r2SCAN meta-GGA run on zinc blende AlN with Ca on 25% of the cation sites and V on 12.5% of the cation sites, stress-free, one quasi-random Al30Ca12V6N48 cell (remark: not checked against measurements) finished: energy relative to the rock salt phase = -200.0 meV per formula unit
r2SCAN meta-GGA run on Sc-doped zinc-blende AlN (58.3% of cations replaced), zero stress, one Sc28Al20N48 special quasirandom structure (SQS) (remark: not checked against measurements) finished: energy relative to the rock salt phase = 195.3 meV per formula unit
r²SCAN+rVV10 run on Sc-doped zinc-blende AlN (66.7% of cations replaced), zero stress, one Sc32Al16N48 special quasirandom structure (SQS) (remark: not checked against measurements) finished: energy relative to the rock salt phase = 339.6 meV per formula unit